With r²SCAN molecular dynamics, we obtain for one impact of a neutral 6.8 eV Xe atom on clean Pt(111) surface (incident at 30° from the normal, on a line that passes 1.73 Å from Pt at the top and 1.21 Å from Pt at the top, slab at 0 K, depths below the host's highest atom, negative above it) (remark: one trajectory, not a mean) a slab kinetic energy at 383.4 fs of 2.28 eV.
Calculations on one impact of a neutral 25 eV He atom on clean W(100) surface (incident along the normal, on a line that passes 0.19 Å from W 1.5 Å below the top and 0.21 Å from W 4.7 Å below the top, slab at 0 K, depths below the host's highest atom, negative above it) with r²SCAN molecular dynamics (remark: one trajectory, not a mean) yield a slab kinetic energy at 0.4 fs of 0.00 eV, a slab kinetic energy at 2.3 fs of 0.00 eV, a slab kinetic energy at 4.1 fs of 0.00 eV, a slab kinetic energy at 6.1 fs of 0.00 eV, a slab kinetic energy at 8.1 fs of 0.00 eV and a slab kinetic energy at 10.3 fs of 0.08 eV.
With r²SCAN molecular dynamics, we obtain for one impact of a neutral 25 eV Ar atom on Si(100)-(2×1), with one Br on each dimer atom (incident along the normal, on a line that passes 0.53 Å from Si 2.5 Å below the top and 1.39 Å from Si 3.8 Å below the top, slab at 0 K, depths below the host's highest atom, negative above it) (remark: one trajectory, not a mean) a slab kinetic energy at 1.2 fs of 0.00 eV, a slab kinetic energy at 7.1 fs of 0.00 eV, a slab kinetic energy at 13 fs of 0.00 eV, a slab kinetic energy at 19 fs of 0.02 eV, a slab kinetic energy at 25.2 fs of 0.12 eV and a slab kinetic energy at 31.6 fs of 0.43 eV.